Simulation summary

compound & symmetry & theory & computed band gap E_g [eV] \\
\hline
GaSBr & Pmmn & rSCAN & 1.76 \\